{"formula": "Ni4AgAl5", "sg": "P4/mmm", "case": "(110) surface, film 4.1 angstroms in thickness", "xc": "HSE06", "work function [eV]": 4.72}
{"formula": "TaNb11", "sg": "Immm", "case": "(001) surface, 14.8 Å film", "xc": "HSE06", "work function [eV]": 3.51}